Computed values

## SrGeOSe2 in P212121, (100) surface, 4.6 Å film
HSE06 results
mean distance to the closest neighbouring atom: 2.170 Å
slab thickness d between the centres of the outermost atoms: 3.474 Å
minimum distance between any two atoms: 1.846 Å